{"formula": "Zn5HfV5BO21", "sg": "P1", "xc": "r²SCANh", "computed E_gap [eV]": 2.8}
{"formula": "Ni3Ga2GeSi3", "sg": "Cm", "xc": "r2SCAN", "computed E_gap [eV]": 0.0}
{"formula": "tetragonal Al10Ni5Fe4", "sg": "I4/m", "xc": "PBEsol", "computed E_gap [eV]": 0.0}
{"formula": "tetragonal magnesium telluride (MgTe)", "sg": "P42/mnm", "xc": "HSE06", "computed E_gap [eV]": 3.3, "experiment": "MgTe (phase not stated): band gap 3.49 eV"}